First-principles data

Calculations on Ti3Rh6Sn2Ge (Immm) with r²SCAN yield a transverse acoustic velocity v_T in polycrystalline form of 2.769 km s⁻¹ and a Debye temperature Θ_D from the average sound velocity of 374.7 K.
With PET-OMat-S (machine-learned potential), we obtain for CrNi3Mo4B4 (Aem2) a transverse acoustic velocity v_T in polycrystalline form of 3.602 km s⁻¹ and a Debye temperature Θ_D from the average sound velocity of 545.2 K.
With PET-MAD-S 1.6 (machine-learned potential), we obtain for FrCsTeCl6 (F-43m) a transverse acoustic velocity v_T in polycrystalline form of 1.359 km s⁻¹ and a Debye temperature Θ_D from the average sound velocity of 142.6 K.
Calculations on SrLa₃Pd₄As₄ (C2/m, #12) with SevenNet-0 (machine-learned potential) yield a transverse acoustic velocity v_T in polycrystalline form of 1.769 km s⁻¹ and a Debye temperature Θ_D from the average sound velocity of 208.7 K.
Calculations on Rb₂Na₄AsP (Pmm2, #25) with PET-MAD-S 1.6 (machine-learned potential) yield a transverse acoustic velocity v_T in polycrystalline form of 2.003 km s⁻¹ and a Debye temperature Θ_D from the average sound velocity of 212.5 K.
With GGA-PBEsol, we obtain for TaNbW₂Mo₄ (P2/m, #10) a transverse acoustic velocity v_T in polycrystalline form of 2.982 km s⁻¹ and a Debye temperature Θ_D from the average sound velocity of 394.8 K.
With SevenNet-0 (machine-learned potential), we obtain for La₄Y₄Sn₃GeO₂ (Amm2, #38) a transverse acoustic velocity v_T in polycrystalline form of 1.700 km s⁻¹ and a Debye temperature Θ_D from the average sound velocity of 190.8 K.
Calculations on TaNb2Si5Ge (P1) with r²SCAN yield a transverse acoustic velocity v_T in polycrystalline form of 4.500 km s⁻¹ and a Debye temperature Θ_D from the average sound velocity of 601.7 K.
With MACE-MPA-0 (machine-learned potential), we obtain for Mn₂ReCdGe₂ (Cccm, #66) a transverse acoustic velocity v_T in polycrystalline form of 2.509 km s⁻¹ and a Debye temperature Θ_D from the average sound velocity of 320.5 K.
With GGA-PBEsol, we obtain for Cd₃HgS₃Se (Cm, #8) a transverse acoustic velocity v_T in polycrystalline form of 1.677 km s⁻¹ and a Debye temperature Θ_D from the average sound velocity of 190.9 K.
Calculations on Ir3RhAl12 (Imm2) with PET-MAD-S 1.6 (machine-learned potential) yield a transverse acoustic velocity v_T in polycrystalline form of 3.023 km s⁻¹ and a Debye temperature Θ_D from the average sound velocity of 405.1 K.
With EAM (force field), we obtain for Co₈NiPt₂ (Cm, #8) a transverse acoustic velocity v_T in polycrystalline form of 2.176 km s⁻¹ and a Debye temperature Θ_D from the average sound velocity of 322.2 K.
With GGA-PBEsol, we obtain for RbCdInI₄Br₂ (C2, #5) a transverse acoustic velocity v_T in polycrystalline form of 0.957 km s⁻¹ and a Debye temperature Θ_D from the average sound velocity of 92.68 K.
With PET-OMat-S (machine-learned potential), we obtain for Hf₂Cu₂GeSiBiSb (I2₁2₁2₁, #24) a transverse acoustic velocity v_T in polycrystalline form of 1.798 km s⁻¹ and a Debye temperature Θ_D from the average sound velocity of 225.4 K.
With Stillinger-Weber (force field), we obtain for Hg₆ZnCdTe₈ (P1, #1) a transverse acoustic velocity v_T in polycrystalline form of 1.449 km s⁻¹ and a Debye temperature Θ_D from the average sound velocity of 150.9 K.
Calculations on TiTa3NbC4 (Cm) with PET-OMat-S (machine-learned potential) yield a transverse acoustic velocity v_T in polycrystalline form of 3.658 km s⁻¹ and a Debye temperature Θ_D from the average sound velocity of 524.1 K.
With MACE-MPA-0 (machine-learned potential), we obtain for Cu₄Pd₂Co₈NiPt (I4/mmm, #139) a transverse acoustic velocity v_T in polycrystalline form of 2.849 km s⁻¹ and a Debye temperature Θ_D from the average sound velocity of 412.2 K.
With PET-MAD-S 1.6 (machine-learned potential), we obtain for Y₈P₄TeSe₃ (Imm2, #44) a transverse acoustic velocity v_T in polycrystalline form of 2.945 km s⁻¹ and a Debye temperature Θ_D from the average sound velocity of 334.6 K.
With r²SCAN, we obtain for PdPtSi₂ (Pmn2₁, #31) a transverse acoustic velocity v_T in polycrystalline form of 2.775 km s⁻¹ and a Debye temperature Θ_D from the average sound velocity of 375.4 K.
With r²SCAN, we obtain for Cu₂Ga₄P₂Se₃S (C2, #5) a transverse acoustic velocity v_T in polycrystalline form of 2.836 km s⁻¹ and a Debye temperature Θ_D from the average sound velocity of 342.6 K.
With PET-OMat-S (machine-learned potential), we obtain for CuAgHPS₄ (P1, #1) a transverse acoustic velocity v_T in polycrystalline form of 2.253 km s⁻¹ and a Debye temperature Θ_D from the average sound velocity of 279.6 K.
Calculations on BaSrTl₄S₄ (P2/m, #10) with r2SCAN+rVV10 yield a transverse acoustic velocity v_T in polycrystalline form of 1.589 km s⁻¹ and a Debye temperature Θ_D from the average sound velocity of 169.5 K.
With GGA-PBEsol, we obtain for Mg₄FeRh₅ (P4/mmm, #123) a transverse acoustic velocity v_T in polycrystalline form of 3.031 km s⁻¹ and a Debye temperature Θ_D from the average sound velocity of 414.6 K.
With PET-MAD-S 1.6 (machine-learned potential), we obtain for Cd₂Hg₃SeTe₄ (C2, #5) a transverse acoustic velocity v_T in polycrystalline form of 1.346 km s⁻¹ and a Debye temperature Θ_D from the average sound velocity of 139.1 K.
With WC, we obtain for Rb₂Se₅ (C2/m, #12) a transverse acoustic velocity v_T in polycrystalline form of 1.597 km s⁻¹ and a Debye temperature Θ_D from the average sound velocity of 169.6 K.
Calculations on Ag₆ZrSnSe₈ (Amm2, #38) with PET-OMat-S (machine-learned potential) yield a transverse acoustic velocity v_T in polycrystalline form of 1.183 km s⁻¹ and a Debye temperature Θ_D from the average sound velocity of 131.9 K.
Calculations on Y₂ScAg₃S₆ (P31m, #157) with r²SCAN yield a transverse acoustic velocity v_T in polycrystalline form of 1.989 km s⁻¹ and a Debye temperature Θ_D from the average sound velocity of 236.8 K.
With r²SCAN, we obtain for Be₃HgTe₂S₂ (Cmm2, #35) a transverse acoustic velocity v_T in polycrystalline form of 2.452 km s⁻¹ and a Debye temperature Θ_D from the average sound velocity of 294.5 K.
Calculations on Mg₂TeS (Cmmm, #65) with HSE (remark: doubtful: two programs disagree under PBEsol) yield a transverse acoustic velocity v_T in polycrystalline form of 2.059 km s⁻¹ and a Debye temperature Θ_D from the average sound velocity of 225.1 K.
Calculations on Sc₃AlGe₂Se₂ (I4/mmm, #139) with GGA-PBEsol yield a transverse acoustic velocity v_T in polycrystalline form of 3.046 km s⁻¹, a Debye temperature Θ_D from the average sound velocity of 372.7 K and a frequency of the highest optical mode at Γ in the computed cell of 292.8 cm^-1.
With SevenNet-l3i5 (machine-learned potential), we obtain for Sc₂Nb₂BiAs (Cmcm, #63) a transverse acoustic velocity v_T in polycrystalline form of 1.796 km s⁻¹ and a Debye temperature Θ_D from the average sound velocity of 219.0 K.
With PET-OMAD-S (machine-learned potential), we obtain for HfSi₃Ge₃C₇ (Cm, #8) a transverse acoustic velocity v_T in polycrystalline form of 4.346 km s⁻¹ and a Debye temperature Θ_D from the average sound velocity of 632.3 K.